{"compound": "bare (0001)-oriented β-Si3N4 surface", "system": "surface Si atom (bonded to 3 N, and to C of the adsorbate; 0.2 Å below the adsorbate-free surface's top heavy atom) beside reacted SiMe2(NMe2)2 (split into C6H17N2Si (on N and Si) and H (on N)), coverage 0.67 per nm²", "method": "r²SCAN+rVV10", "remark": "the surface is metastable, as it has a lower form; other products may be lower", "length of the shortest silicon–nitrogen bond [Å]": 1.63, "maximum Si–N bond length [Å]": 1.88, "Si(surface)-C(adsorbate) bond distance [Å]": 1.89}